Simulation summary

[SevenNet-l3i5 (machine-learned potential)] Ba2 Ca1 Ge1 Te4 in P2/m, No. 10: volume = 37.0 Å³ per atom
[HSE12s] VMoSe4 in P-6m2: computed band-gap energy = 0.00 eV
[r2SCAN+D3(BJ)-ATM] Al3 Ga1 In1 P6 Sc1 in P3, No. 143: hole conductivity effective mass (directional harmonic mean) = 0.801 m_e, highest zone-center phonon frequency of the computed cell = 415.9 1/cm, energy relative to the composition-weighted average of In2GaAl3P6 and Sc2GaAl3P6 in their P31m forms = 2.108 meV per atom
[LDA] IrPt3Si8 in Pm-3m: E_form = -0.56 eV/atom
[DD-r2SCANH] Al1 Ga1 In2 P4 in P3m1, No. 156, pressurized to 4 GPa: computed band-gap energy = 1.86 eV [experiment: Al0.25Ga0.25In0.5P (alloy, F-43m) at ambient pressure: band gap = 2.25 eV (disordered alloy, at direct-indirect crossover composition)]
[WC] Co1 Ge1 Rh2 Y2 in C2/m, No. 12: DOS near E_F (about ±0.4 eV) = 0.747 states/eV per atom
[HSE06] Be1 Cs1 P1 in P4/nmm, No. 129: computed minimum direct energy gap = 1.064 eV
[r2SCAN] Cd4 S1 Se3 in R3m, No. 160, under biaxial strain of +2% in the (0001) plane, other dimensions fixed: lowest zone-center optical phonon frequency (negative if imaginary) = 29.83 1/cm
[WC] Au2 Ge1 Mg2 Si3 Sr2 in C2, No. 5: volume = 20.6 Å³ per atom
[r2SCAN-L] Be1 Mg1 Se2 Te4 Zn4 in Cm, No. 8: volume = 26.1 Å³ per atom
[PBEsol] As1 Cu1 O4 in I-4, No. 82 (remark: doubtful): average high-frequency dielectric constant = 8.097, mean κ_lat (T = 300 K) = 9.471 W/(m K), κ_L perpendicular to c at 300 K = 11.91 W/(m K), c-axis κ_lat at 300 K = 4.588 W/(m K), directionally averaged lattice thermal conductivity at 300 K without isotope scattering = 9.494 W/(m K), static refractive index n(0) averaged over directions = 2.845
[PBEsol] Ag1 Au1 In1 in R-3m, No. 166: DOS near E_F (about ±0.2 eV) = 0.350 states/eV per atom
[optPBE-vdW] Be1 Se3 Zn2 in Imm2, No. 44: volume = 21.6 Å³ per atom
[r2SCAN] Pb1 S2 Se2 Zn3 in Pm, No. 6: computed band-gap energy = 1.38 eV
[LDA] CaSn2S3 in P-3m1: lowest zone-center optical phonon frequency (negative if imaginary) = 62.86 1/cm
[HSE06] cubic Mn3Ga in Fm-3m, No. 225 (remark: doubtful): volume = 16.0 Å³ per atom